At the DFT (PBEsol) level, a Ge atom occupying an As lattice site in chalcopyrite CdSiAs2 (1 of 16 replaced) shows an energy of substitution of 1.12 eV.

At the DFT (r2SCAN) level, a N atom occupying an O lattice site in Eu2OI2 (Ibam) (1 of 6 replaced) (remark: doubtful: the run may have ended in a false, metastable or unconverged electronic or spin state) shows an energy of substitution of 3.77 eV.

According to MACE-MPA-0 (machine-learned potential), Ca substituting for K (site 1 of 2) in K4Ta3NbO12 (R-3m) (1 in 8) has an energy of substitution of -2.14 eV.

According to DFT (PBEsol), a Ti atom occupying a Nb lattice site in lithium niobium telluride (LiNbTe2) (P63/mmc) (1 of 8 replaced) has an energy of substitution of -0.47 eV.

At the DFT (LDA) level, a Si atom occupying a Se lattice site in stannite-type Cu2CdSnSe4 (1 of 16 replaced) (remark: doubtful: it includes the strain energy of another functional's geometry) shows an energy of substitution of 2.11 eV.

According to r²SCAN+SOC, Pb substituting for Sn in TiPt6Sn (P4/mmm) (1 in 4) (remark: doubtful: it includes the strain energy of another functional's geometry) has an energy of substitution of 1.18 eV.

At the SevenNet-0 (machine-learned potential) level, F substituting for O in LaIrSbO6 (P312) (1 in 18) shows an energy of substitution of -0.69 eV.

At the vdW-DF2 level, a Zn atom occupying a Co lattice site in barium cobalt silver nitride (Ba2CoAgN) (P4/mmm) (1 of 6 replaced) (remark: doubtful: it includes the strain energy of another functional's geometry) shows an energy of substitution of 0.98 eV.

At the hybrid DFT (HSE06) level, a Mn atom occupying a Ta lattice site in L12 TaIr3 (1 of 8 replaced) (remark: doubtful: it includes the strain energy of another functional's geometry) shows an energy of substitution of 2.42 eV.

At the optB88-vdW level, a Te atom occupying a Se lattice site (site 1 of 4) in Zn3SSe2 (Cm) (1 of 12 replaced) (remark: doubtful: it includes the strain energy of another functional's geometry) shows an energy of substitution of 0.78 eV.

At the DFT (PBEsol) level, a N atom occupying an O lattice site (site 3 of 4) in copper indium gallium oxide (Cu4In3GaO8) (P2/m) (1 of 16 replaced) shows an energy of substitution of 3.79 eV.

At the hybrid DFT (HSE06) level, a Ni atom occupying a Cu lattice site in Pt-Cu-Al compound Pt2CuAl (P4/mmm) (1 of 8 replaced) shows an energy of substitution of 0.29 eV.

According to DFT (r2SCAN), a Cd atom occupying a Cu lattice site in copper tin sulfide (CuSn2S4) (I41/amd) (1 of 4 replaced) (remark: doubtful: it includes the strain energy of another functional's geometry) has an energy of substitution of 0.12 eV.

At the DFT (PBEsol) level, Pb substituting for Ge in Ni2Ge (P63/mmc) (1 in 12) shows an energy of substitution of 2.06 eV.

According to hybrid DFT (HSE06), a Pd atom occupying a Ni lattice site (site 1 of 2) in hafnium zirconium nickel silicide (Hf2ZrNi2Si3) (C2/m) (1 of 12 replaced) has an energy of substitution of -0.18 eV.

At the hybrid DFT (HSE06) level, Zr substituting for Ti in TiNbGaAl (Pmmm) (1 in 8) shows an energy of substitution of 0.23 eV.

At the DFT (PBEsol) level, a vanadium atom occupying a Hg lattice site in mercury telluride (HgTe) (P3221) (1 of 12 replaced) shows an energy of substitution of 0.62 eV.

According to hybrid DFT (HSE06), Au substituting for Zn in AgZn2AlS4 (I-42m) (1 in 8) (remark: doubtful: it includes the strain energy of another functional's geometry) has an energy of substitution of 3.06 eV.

At the hybrid DFT (HSE06) level, a P atom occupying a S lattice site (2-fold site) in PdGeS2Se (C2/m) (1 of 12 replaced) (remark: doubtful: it includes the strain energy of another functional's geometry) shows an energy of substitution of 1.65 eV.

According to DFT (r2SCAN), a Cd atom occupying a Mg lattice site (site 2 of 2) in magnesium scandium selenide (Mg4ScSe5) (I4/mmm) (1 of 20 replaced) has an energy of substitution of 1.57 eV.

According to r²SCAN+SOC, Br substituting for Te (site 3 of 3) in Zr5Te6 (P-3m1) (1 in 18) (remark: doubtful: it includes the strain energy of another functional's geometry) has an energy of substitution of 0.21 eV.

According to DFT (PBEsol), a Sn atom occupying an Al lattice site (site 1 of 2) in scandium indium aluminum nitride (Sc3In2Al3N8) (P2/m) (1 of 6 replaced) has an energy of substitution of 4.15 eV.

At the r²SCAN+rVV10 level, In substituting for Sn in NbSnS2Se2 (P-3m1) (1 in 4) shows an energy of substitution of -0.07 eV.

At the r²SCAN+D3(BJ) level, a Se atom occupying an O lattice site (next to 1 Ge and 1 Si) in GeSiN2O (Pc) (1 of 8 replaced) (remark: doubtful: it includes the strain energy of another functional's geometry) shows an energy of substitution of 5.25 eV.